c-silicon, Au at a substitutional site adjacent to Ga at a substitutional site, charge 0, spin 1, about C3v symmetry, nucleus: Si with 4 Si at 2.35 to 2.36 Å, 7.72 Å from the atom with the most spin, mean of 6 alike by DD-PBE0 on HSE06 geometries (remark: the ground state is unsure) → spin density integrated over the atom's Voronoi cell 0.014 electrons
β-Ga2O3 (C2/m), interstitial C, charge +1, spin 1/2, about C1 symmetry, nucleus: Ga with 3 O at 1.82 to 1.86 Å and 1 C at 1.89 Å, 1.89 Å from the atom with the most spin by HSE06 hybrid DFT (remark: this charge is never the stable one; the sign means little, as η is near 1) → ⁶⁹Ga quadrupolar coupling constant CQ -34.2 MHz, EFG asymmetry parameter η 0.94
reaction Zn(C2H5)2* → Zn(C2H5)* + C2H5* on Ru(0001) precovered with 3.1 Me-amd per nm², 1.59 nm² cell, Me-amd: N,N'-dimethylacetamidinate by optB88-vdW//rev-vdW-DF2 (remark: the same calculation in rev-vdW-DF2 missed its lab check on clean surfaces' barriers; the clean surface's cell may differ in width; the clean surface's value is doubtful) → transition-state destabilisation relative to the clean surface, both energies referenced to the gas (positive = less stable) 0.53 eV
short-circuited IrAl(110)/wurtzite ZnO(0001)/IrAl(110) capacitor, 8 cation planes thick, CsCl-type IrAl strained to fit the film, abrupt single-domain model, at the interface that the polarization points toward by r²SCAN+rVV10 (remark: not checked against measurements; the electrode is strained by up to 6.5%; an electrode reconstructed) → density of atomic contacts across the interface between film-side Zn and electrode-side Al 13.3 per nm², shortest distance from a film zinc atom to an electrode aluminum atom 2.56 Å, mean contact distance between the film's zinc and the electrode's aluminum atoms 2.71 Å
Ni(CH2CHCH2)2* → Ni(CH2CHCH2)(CH2CCH2)* + H* on the Ni-terminated (100) surface of δ-Ni2Si (b < a < c setting) with 8.6 SiCl/nm² preadsorbed, slab area 1.05 × 10⁻¹⁴ cm² per cell by harmonic transition-state theory on optB88-vdW//rev-vdW-DF2 (remark: the same calculation in rev-vdW-DF2 missed its lab check on clean surfaces' barriers; the surface itself rearranges; the layer rearranges into a lower form than its reference; an adsorbed state may be short-lived; the layer has a lower arrangement that the search missed; the layer rearranges into a higher form than its reference, and a lower one may exist; the barrier may be too low, as DFT didn't follow the whole path) → log10 of the reverse rate constant in s⁻¹ at 300 °C, per site at unit coverages -17.5
3C-silicon carbide (F-43m, #216), P substituting for Si adjacent to a Si vacancy defect, energetically preferred configuration in each charge state by DD-r²SCAN (remark: the spin is unsure; not checked against measurements) → minimum principal component of the elastic dipole tensor for q = 0 (positive = expansive) -1.4 eV, intermediate principal elastic dipole component, charge 0 (sign convention: positive = expansive) -0.6 eV, highest principal component of the elastic dipole tensor, P_max (charge state 0, positive for expansion of the host) 1.4 eV
single Zn atom adsorbed on Mo(100) by GGA-PBEsol → closest Mo separation at the energetically most favourable adsorption site 2.65 Å, vertical distance above the outermost atom of the clean surface, at the minimum-energy site 1.36 Å, Bader charge in the ground-state adsorption site -0.29 e, abs(ms) of the adatom from Hirshfeld partitioning, lowest-energy adsorption site 0.00 μ_B
rutile tin dioxide (P42/mnm, #136), Zn substituting for Sn adjacent to a H interstitial, charge 0, spin 1/2, about C1 symmetry, nucleus: Zn with 4 O at 1.95 to 2.18 Å, part of the defect, 2.35 Å from the atom with the most spin by HSE06 hybrid DFT (remark: the isotropic part lacks core polarization) → a_iso(⁶⁷Zn) -3.46 MHz, b(⁶⁷Zn) (hyperfine convention A∥ = a + 2b) 0.18 MHz
In-Ga-Zn oxide (amorphous, 10:1:1 metal atomic ratio), nearest metal to an H on metal at an O vacancy holding one H (charge -1; with two electrons trapped on metals) by HSE06 ΔSCF on r²SCAN geometries (remark: not checked against measurements; a learned potential made the glass; most sites may ionize in a larger cell; some sites aren't minima in HSE06; some sites include a lasting rearrangement of the glass; most sites are probably less stable than at charge +1) → 1σ spread of the In 3d core-level binding-energy shift over 17 sites where that atom is In 0.26 eV
a single Re adatom on Hf(0001) by transition-state theory on RPBE with PBEsol's prefactor (remark: the same calculation in r2SCAN+rVV10 missed its lab check on barriers; the slab's magnetism may be an artefact) → surface-diffusion hop rate per path, lowest-barrier direction, 25 °C 1e+09 s⁻¹, surface-diffusion hop rate per path, lowest-barrier direction, 100 °C 4.8e+09 s⁻¹, surface-diffusion hop rate per path, lowest-barrier direction, 250 °C 2.9e+10 s⁻¹, surface-diffusion hop rate per path, lowest-barrier direction, 400 °C 7.9e+10 s⁻¹
reaction of Si(NHSiH3)(OH)2-NHSiH3 (Si3N4 cluster model) with two HF in water to break the Si–N bond, explicit solvation by 3 extra waters, 1 molar etchant in preassociated form, associative channel, distinct from the lowest channel identified by LC-ωPBE-D3(BJ)/SMD//B3LYP-D4 (remark: this method missed its lab check; ωB97M-V's Si-N barriers are far below those from measured etch rates) → activation free energy at 25 °C (largest rise from the reactants or any earlier minimum) 50.3 kJ/mol
HfO2 (Pca21), Mg on Hf's site next to Y on Hf's site, in its lowest form at each charge by DD-r²SCAN (remark: the pair may not be bound; its two charges lie on unlike sites or axes; not checked against measurements) → (1-/3-) level relative to the valence band maximum 1.96 eV, rate of change with pressure of ET − EV for the (-1/-3) level 10 meV/GPa, rate of change with pressure of EC − ET for the (-1/-3) level 1 meV/GPa
gas-phase reaction CoCp(CO) + Si(OH)3(Si(OH)3) → Co(Si(OH)3)2Cp(CO), second reactant: a molecular model of an oxygen vacancy, which is an Si-Si bond; surface modeled: silica by ωB97M-V//ωB97X-D3(BJ) (remark: another of the model's groups binds in the highest saddle, which may lie too low; spin-contaminated) → Eckart tunneling correction factor for the highest transition state on the singlet pathway at 100 °C 1, Eckart tunneling correction factor for the highest transition state on the singlet pathway at 200 °C 1, Eckart tunneling correction factor for the highest transition state on the singlet pathway at 300 °C 1, Eckart tunneling correction factor for the highest transition state on the singlet pathway at 400 °C 1
monoclinic (P21/c) ZrO2 with Sr on 3.12% of the cation sites and Nb on 6.25% of the cation sites, stress-free, one quasi-random Zr29Nb2SrO64 cell by HSE06 hybrid DFT (remark: not checked against measurements) → direction-averaged optical permittivity 4.56
hydroxylated m-ZrO2 (-111) facet with 4.5 bridging OH groups per nm², ordered monolayer of the aminosilane C10H17NSi (O-H* + R-SiMe2(NMe2) → O-SiMe2R* + HNMe2, R = phenyl), 1-molecule cell, 2.25 molecules/nm² by rev-vdW-DF2 (remark: this kind of calculation missed its lab check; such tilts were far too large) → chain tilt angle from the surface normal 52 deg
MoBr4* → MoBr3* + Br* on Si-terminated tetragonal MoSi2(112) with 16.9 preadsorbed Si atoms/nm², slab area 1.24 × 10⁻¹⁴ cm² per cell by r²SCAN+rVV10//rev-vdW-DF2 (remark: the same calculation in rev-vdW-DF2 missed its lab check on clean surfaces' barriers; the layer has a lower arrangement that the search missed; the saddle has no imaginary mode on a rigid slab; the surface itself rearranges; counts from the reactant's rearranged layer; the clean surface's value is doubtful) → transition-state destabilisation relative to the clean surface, both energies referenced to the gas (positive = less stable) -0.04 eV